{"formula": "C7H11Cl4N2Sb", "sg": "C2/c", "xc": "r2SCAN+rVV10", "bulk modulus [GPa]": 15}
{"formula": "LaY3Al8", "sg": "P3m1", "xc": "DFT-r2SCAN", "colour CIELAB (L*)": 81, "colour CIELAB (a*)": 0.00, "colour CIELAB (b*)": 0.00, "colour CIELAB (C*)": 0.00}
{"formula": "CaGa4O7", "sg": "Pmn2_1", "xc": "DFT-r2SCAN", "bulk modulus [GPa]": 20}
{"formula": "MgB", "sg": "R-3m", "xc": "DFT-r2SCAN", "permittivity at 633 nm (ε1)": -12, "permittivity at 633 nm (ε2)": 7.4}